Calculated properties

Crystal  Symmetry  Method  Remark  Excess enthalpy over a mechanical mixture of P1 GeSbF$_5$ and P1 GeAsF$_5$ [meV/atom]
Ge$_2$SbAsF$_{10}$  P1  SCAN  doubtful: it includes the strain energy of another functional's geometry  2.779